First-principles data

Calculations on the reaction O-H* + O-WCl4* → (O)2WCl3* + HCl (later ligand exchange; following O-H* + WCl5 → O-WCl4* + HCl; the grafted W is bonded to one O of the surface) on hydroxylated (0001) surface of α-Al$_{2}$O$_{3}$ with a bridging OH density of 15.3 nm⁻² (lateral cell area of 1.37 nm²) with r2SCAN+rVV10 yield a bond distance of the new W-O bond in the product state of 1.85 Å.